{"formula": "amorphous Si0.55Mg0.45O1.55", "xc": "DFT-r2SCAN", "remark": "a learned potential made the glass", "static relative permittivity εr": 6.54}
{"formula": "amorphous Si78Ta16Al6 oxynitride with 34% N", "xc": "a learned potential", "specific mass [g cm⁻³]": 3.556, "atomic density (N) [atoms/nm³]": 74.32, "mean cation co-ordination number": 4.159}